First-principles data

Compound, Case, Method, Remark, Log10 of the prefactor of the reaction from the adsorbed state in s⁻¹ (250 °C), Log10 of the rate constant of the reaction from the adsorbed state in s⁻¹ (250 °C)
"amorphous SiO2 with 4.1 OH per nm², carrying the product of O-H* + Mo(C6H6)2 → O-Mo(C6H6)(C6H6·H)*", "reaction Mo(C6H6)(C6H6·H)* + H2 → MoH(C6H6)* + C6H6·H2, 1.45 nm² supercell, gas pressure 10 Pa", transition-state theory on r²SCAN+rVV10, not checked against measurements; a lower path may exist; one patch of a glass that a learned potential made; the precursor's own reaction is doubtful; the saddle covers only part of the step; the slab has a lower form, 11.0, 2.3